Formula & System & Theory & Remark & Result \\
\hline
m-HfO$_{2}$(010) with TiN(001) top and bottom electrodes and 3.7 additional O atoms per nm² & Hf atom (bonded to 1 N at 1.99 Å and 5 O at 2.04 to 2.36 Å; bonded to the added N; 3.0 Å into the monoclinic HfO2(010) from the electrode's outer plane) at interstitial N (1.7 Å into the monoclinic HfO2(010) from the electrode's outer plane) in a stack & r2SCAN ΔSCF & atoms' shifts narrowly missed their lab check; one small model of the interface; includes a wider rearrangement of the stack; the frozen core made Hf's shifts 21% too large in test molecules & Hf 4f binding energy shift with respect to the same atom without the defect -1.05 eV \\
m-hafnium dioxide & hafnium-site scandium, charge -1, atom: Hf with 7 O at 2.02 to 2.27 Å, 3.3 Å from the defect & HSE06 ΔSCF on r2SCAN geometries & such values missed their lab check, which had only other elements; the frozen core may make Hf's shifts 10 to 20% too large & Hf 4f XPS chemical shift relative to the defect-free host -0.29 eV \\